At the r²SCAN level, a neutral vacancy on the O sublattice in NaHSO4 (P2_1/c, no. 14) (4e site (0.28, 0.07, 0.13), under O-rich conditions) shows a defect formation enthalpy ΔH_f of 2.69 eV.
At the RPA+ on HSE06's orbitals level, Fe_i migration in 3C-SiC (q=+2) (remark: At the highest saddle the closed shell isn't the lowest electronic state; If the spin changes on the way, to 4 unpaired electrons, the barrier in r2SCAN could be as low as 2.76 eV; If the spin changes on the way, to 4 unpaired electrons, the barrier in HSE06 could be as low as 2.55 eV; If the spin changes on the way, to 2 unpaired electrons, the barrier in r2SCAN in the smaller cell could be as low as 2.86 eV; this method missed its lab check) shows a barrier to long-range migration in 3D of 3.39 eV.
At the r²SCAN level, Nb5Bi (130) (Cmmm, no. 65) (outermost layer half a plane of Nb, subsurface Nb and Nb2Bi) shows a direction-averaged surface stress (tensile positive) of 2.6 N/m.
At the r²SCAN+rVV10 level, Cs2NaYCl6 (111) (Fm-3m, no. 225) (outermost layer half a plane of Na, subsurface CsCl3, from the bulk band edges) shows an E_vac − E_VBM of 6.30 eV.
At the HSE06 level, a chemically disordered alloy of AgIn(Se0.75S0.25)2 (I-42d, no. 122) shows a theoretical band gap with SOC of 1.03 eV and a theoretical band gap bowing parameter of 0.02 eV.
At the HSE06 level, an interstitial H atom in Zn2Sn2As3P (C2, no. 5) shows a donor level (0/+1) above E_v of 0.97 eV and a donor level (0/+1) below E_c of 0.00 eV.
According to r²SCAN+rVV10, AcHAt2 (R3m, no. 160) has an electron affinity (EA) of a single layer of 2.68 eV, an overall nucleus-to-nucleus thickness of the 2D sheet of 4.69 Å, a layer strain upon isolation from the bulk of 0.0 %, a bulk layer spacing d of 8.13 Å and a shortest distance between atoms in adjacent layers of 4.28 Å.
At the r²SCAN level, the (001) surface of B33 TiNi (Cmcm) (ending in TiNi over TiNi) shows an outward relaxation of surface Ti atoms relative to the slab center of -0.12 Å and an outward relaxation of surface Ni atoms relative to the slab center of -0.08 Å.
According to HSE06, F vacancy in IrF3 (R-3c) has an acceptor level (-1/0) above E_v of 1.33 eV and an acceptor level (-1/0) below E_c of 1.90 eV.
According to r²SCAN, a random alloy of Ga0.875Mo0.125N (P63mc) has a ΔE_f of -0.49 eV/atom.
At the r²SCAN level, Ni2CuZn3 (100) (P4/mmm, no. 123) (outermost layer half a plane of Ni2Cu, subsurface 3 Zn) shows a vacuum work function of 4.23 eV.
At the r²SCAN level, BiGaF6 (11-20) (R-3, no. 148) (outermost layer F, subsurface 2 F) shows an outward relaxation of surface F atoms relative to the slab center of -0.75 Å.